DFT results

PBEsol+U+V predicts that monoclinic Ti2VO5 (titanium vanadium oxide) [C2/c, No. 15] (element: V) has an average linear-response Hubbard U of 6.88 eV, an average intersite interaction V with the ligands from linear-response theory of 1.23 eV and a d-orbital contribution to the valence band maximum from PBEsol+U+V of 74 %. PBEsol+U+V gives orthorhombic Sr2Cu3O5 (strontium copper oxide) [Cmmm, No. 65] (element: Cu) an average linear-response Hubbard U of 9.73 eV, an average intersite interaction V with the ligands from linear-response theory of 1.20 eV and a d-orbital contribution to the valence band maximum from PBEsol+U+V of 7 %. PBEsol+U+V predicts that tetragonal RuNbO4 (ruthenium niobium oxide) [I41md, No. 109] (element: Ru) has an average linear-response Hubbard U of 5.98 eV, an average intersite interaction V with the ligands from linear-response theory of 1.33 eV and a d-orbital contribution to the valence band maximum from PBEsol+U+V of 36 %. PBEsol+U+V predicts that triclinic NiV2O6 (nickel vanadium oxide) [P-1, No. 2] (element: Ni) has an average linear-response Hubbard U of 8.84 eV, an average intersite interaction V with the ligands from linear-response theory of 1.24 eV and a d-orbital contribution to the valence band maximum from PBEsol+U+V of 9 %.